| formula | case | functional | energy of the slab's highest occupied state with respect to vacuum prior to reaction [eV] | E_LUMO − E_vac of the slab before reaction [eV] | slab HOMO energy vs. vacuum after reaction (any gas-phase product removed) [eV] | energy of the slab's lowest unoccupied state relative to the vacuum level after reaction and removal of any gas-phase product [eV] |
|---|---|---|---|---|---|---|
| hydroxylated α-cristobalite SiO₂(101) (single silanols, 4.9 OH/nm²) | reaction Ge-O-H* + Zr(NMe2)4 → Ge-O-Zr(NMe2)3* + HNMe2 (next cycle's ligand exchange; following O-H* + GeCl4 → O-GeCl3* + HCl and then O-GeCl3* + H2O → O-GeCl2(OH)* + HCl and then O-GeCl2(OH)* + H2O → O-GeCl(OH)2* + HCl and then O-GeCl(OH)2* + H2O → O-Ge(OH)3* + HCl; the grafted Ge is bonded to one O of the surface), 1.63 nm² cell | r²SCAN+rVV10 | -8.07 | -1.61 | -5.04 | -1.37 |